| Crystal | Functional | Remark | Γ_hop per path in the second easiest direction at 25 °C [s⁻¹] | Γ_hop per path in the second easiest direction at 100 °C [s⁻¹] | Γ_hop per path in the second easiest direction at 250 °C [s⁻¹] | Γ_hop per path in the second easiest direction at 400 °C [s⁻¹] |
|---|---|---|---|---|---|---|
| a single Cr adatom on bare GaN(10-10) | transition-state theory on rev-vdW-DF2 with r2SCAN+rVV10's prefactor | the same calculation in r2SCAN+rVV10 missed its lab check on barriers; the adatom is metastable, as it's lower once it enters or rearranges the surface; assumes that the spin changes freely along the path | 6.2e-11 | 2.8e-06 | 0.56 | 490 |